Pt4NiCd in P4/mmm, No. 123 was studied in HSE06 (remark: doubtful: it includes the strain energy of another functional's geometry), where its formation energy equals -0.28 eV per atom. Rb2AgHoF6 in P4/mmm was studied in r2SCAN, where its density of states within about 0.4 eV of the Fermi level equals 0.391 states/eV per atom, its spin polarisation near the Fermi level equals -89.51 % and its largest spin moment on one atom equals 3.804 μB.